DFT results

the gas-phase reaction of cobalt acetylacetonate, Co(acac)2, with CH₃ to form Co(CH₃C(O)CHC(CH₂)O)(acac) and CH₄ (acac: acetylacetonate) was studied in ωB97M-V//ωB97X-D3(BJ), where its Eckart tunneling coefficient of the highest-lying transition state at 100 °C equals 7.2, its Eckart tunneling coefficient of the highest-lying transition state at 200 °C equals 3.2, its Eckart tunneling coefficient of the highest-lying transition state at 300 °C equals 2.2 and its Eckart tunneling coefficient of the highest-lying transition state at 400 °C equals 1.7.
An O atom (bonded to 2 O) of intact adsorbed O3 on clean Co(0001) (coverage 1.19 per nm²) was studied in RPBE ΔSCF on r²SCAN+rVV10 geometries (remark: not checked against measurements; at best metastable, as a reacted form is lower), where its core-level O 1s binding-energy shift (relative to O bonded to 2 O in gaseous O3, after adding the adsorbate-free surface's work function) equals -9.60 eV.
Within r²SCAN+rVV10 on r²SCAN geometries, the recoil ejection of Br from the surface of initially bare amorphous InGaZnO₄ surface modified by 0.9 added HBr per nm² (kick along the outward normal to the Br atom, which has 2 Br-Zn bonds to the surface and is outermost, 1.16 nm² cell at 0 K) (remark: not checked against measurements; not converged with the k-mesh; a learned potential made the glass) is found to have an unrelaxed removal energy of neutral Br (all atoms fixed) of 4.43 eV.
Within RPBE on r²SCAN geometries, vacancy-mediated K diffusion in Ta [Im3̄m] (on Ta's site, paired with a vacancy of Ta) (remark: not checked against measurements; may not be converged with the cell's size) is found to have a solute–vacancy binding enthalpy at 0 K (positive when the pair is bound) of 1.59 eV.
the reaction CHOH* → HCO* + H* on Mo/Si-terminated tetragonal MoSi2(110) was studied in rev-vdW-DF2 (remark: not checked against measurements), where its reaction energy with each species adsorbed separately equals -1.01 eV.
Within rev-vdW-DF2//r²SCAN+rVV10, a neutral Bi atom on Si's site in H-saturated Si(001)-(2×1) with in-plane strain εxx = εyy = −3.0% (2.22 nm² cell) (remark: r2SCAN+rVV10 missed its lab check; a state is metallic, and so sensitive to the k-mesh) is found to have a segregation energy from the ninth atomic layer to the top atomic layer, with that site's H gone to the gas as ½ H2 (negative if favourable) of -1.84 eV.
Within harmonic transition-state theory on RPBE//rev-vdW-DF2, the reaction AlH2(N(CH3)2)* → AlH(N(CH3)2)* + H* on Al-terminated D023-ZrAl3(110) is found to have a log10 of the forward rate coefficient in s⁻¹ at 200 °C of 10.9, a log10 of the forward rate coefficient in s⁻¹ at 300 °C of 11.4, a log10 of the forward rate coefficient in s⁻¹ at 400 °C of 11.7, a log10 of the reverse rate constant in s⁻¹ at 300 °C, per site at unit coverages of 11.8 and a log₁₀ of the surface reaction probability per collision from the gas phase at 300 °C of 0.0.
The reaction O-H* + AlMe3 → O-AlMe2* + CH4 (first ligand exchange) on Si(111), with one OH on each top Si atom (1.15 nm² cell) was studied in r²SCAN+rVV10 (remark: its k-points omit Γ, so the gap may be too wide), where its computed E_LUMO − E_HOMO of the thin slab before the step (surface states counted) equals 1.30 eV, its computed thin-slab band gap including surface states at the transition state equals 1.30 eV and its computed final-state band gap Eg of the thin slab (with surface states, without any gas-phase product) equals 1.28 eV.
Within HSE06 on r²SCAN geometries, an O atom (bonded to 4 In; 2.58 Å from the defect) at an O vacancy holding one H (charge +1; as H on metal; the missing O was bonded to 4 In; nearest metals In at 2.1 Å, In at 2.2 Å, In at 2.3 Å, In at 2.8 Å and In at 3.8 Å) in a-InGaZnO (In:Ga:Zn = 4:1:1) (remark: such values missed their lab check; a learned potential made the glass) is found to have a ¹⁷O quadrupole coupling constant (C_Q) of 1.01 MHz.
A Hf–Fe defect pair (HfGa–FeGa) in β-Ga₂O₃ (charge +1, spin 5/2, on the Ga site with 6 O at a mean 2.00 Å and the Ga site with 6 O at a mean 2.00 Å, about C1 symmetry, nucleus: Fe with 6 O at 1.92 to 2.18 Å, part of the defect and with the most spin) was studied in HSE06 (remark: transition-metal guests' couplings missed their lab check; the orbital term is left out, and may be large), where its smallest-magnitude eigenvalue of the iron-57 hyperfine A-tensor equals -20.8 MHz, its ⁵⁷Fe hyperfine principal value of intermediate magnitude equals -21.0 MHz, its largest-magnitude principal component of A(⁵⁷Fe) equals -21.0 MHz and its core contribution to A_iso(⁵⁷Fe) equals -30.0 MHz.
Within r²SCAN, an O vacancy with added 2 H near the interface of amorphous ZrO2 on amorphous Al2O3 (0.1 Å into the amorphous Al2O3 from interface 1) (remark: one site in one model; the same calculation in HSE06 missed its lab check) is found to have a trap energy ET − EV for the +2/0 transition, with respect to the a-ZrO₂ valence band of 2.84 eV.
Within r²SCAN, a Ga atom (bonded to 5 O; 3.81 Å from the defect) at an O vacancy (charge +2; the missing O was bonded to 1 In and 2 Ga; nearest metals Ga at 2.3 Å, Ga at 2.4 Å, In at 2.6 Å, Zn at 2.8 Å and Ga at 3.1 Å) in amorphous In-Ga-Zn oxide (In:Ga:Zn = 2:3:1) (remark: such values missed their lab check; a learned potential made the glass; includes a lasting rearrangement of the glass) is found to have a ⁷¹Ga quadrupole coupling constant (C_Q) of -9.2 MHz and an electric-field-gradient (EFG) asymmetry η of 0.45.
bond scission in SiH₃SiH₂* to give SiH₃* and SiH₂* on NiSi(010) with a mixed Ni–Si termination (axis convention b < a < c) was studied in harmonic transition-state theory on r²SCAN+rVV10//rev-vdW-DF2 (remark: the same calculation in rev-vdW-DF2 missed its lab check on barriers; a pose with a barely broken bond is lower; further bonds break past the saddle), where its log10 of the reverse rate constant in s⁻¹ at 300 °C, per site at unit coverages equals 5.7.
Within LDA, B3-type AlN with Y at 16.7% cation-site occupancy (stress-free, one quasi-random Al40Y8N48 cell) (remark: not checked against measurements) is found to have a relative energy with respect to the wurtzite phase of 43.4 meV per formula unit.
Within RPBE//rev-vdW-DF2, the reaction Pt(CH3)3(Cp)* → Pt(cyclo[CCHCHCHCH])(CH3)3* + H* on Si-terminated PtSi(011) (axes b < a < c) precovered with 2.5 H per nm² (1.58 nm² cell) (remark: any barrier to entering the layer is left out) is found to have an ETS relative to the gas-phase reactant of 1.06 eV.
Within r²SCAN, the Ag interstitial (Agᵢ) in LiNbO3-type LiTaO₃ (remark: the guest may have taken a host atom's site) is found to have a silver Bader net charge at a total defect charge of +5 of 1.56 e, a silver Bader net charge at a total defect charge of +4 of 1.39 e, a silver Bader net charge at a total defect charge of +3 of 1.23 e, a silver Bader net charge at a total defect charge of +2 of 1.01 e and a silver Bader net charge at a total defect charge of +1 of 0.68 e.